Simulation summary

Within transition-state theory on HSE06-D3(BJ)//r2SCAN+rVV10, the reaction Hf(MeCp)2Me(OMe) → Hf(MeCp)2(OMe)* + Me* (Hf(MeCp)2Me(OMe) = methoxo(methyl)bis(methylcyclopentadienyl)hafnium) on adsorbate-free amorphous HfO2 (10 Pa gas pressure, 1.19 nm² cell) (remark: r2SCAN+rVV10 missed its lab check on sticking probabilities; crowded by its periodic images; no saddle was found; one patch of a glass that a learned potential made; the adsorbed molecule has a nearly broken bond; the product can fall back, so it assumes a further step that takes 1 s) is found to have a log10(net TOF / s⁻¹) at 150 °C, without competing reactions of 4.1, a log10(net TOF / s⁻¹) at 250 °C, without competing reactions of 4.1, a log10(net TOF / s⁻¹) at 350 °C, without competing reactions of 4.0 and a log10(net TOF / s⁻¹) at 450 °C, without competing reactions of 3.9.